{"formula": "amorphous InGaZnO₄ (a-InGaZnO₄)", "case": "Ga atom (bonded to 5 O; 3.04 Å from the defect) at an O vacancy holding one H (charge -1; as H on metal; the missing O was bonded to 1 In, 1 Ga and 1 Zn; nearest metals In at 1.5 Å, Ga at 1.6 Å, Ga at 2.6 Å, Ga at 3.5 Å and Ga at 3.6 Å)", "xc": "r²SCAN", "remark": "such values missed their lab check; a learned potential made the glass; the structure isn't a minimum in HSE06; metals trap two of the electrons, and in HSE06 such forms are almost never as stable as charge +1", "⁷¹Ga quadrupole coupling constant (C_Q) [MHz]": 9.6, "asymmetry parameter η of the electric field gradient tensor": 0.65}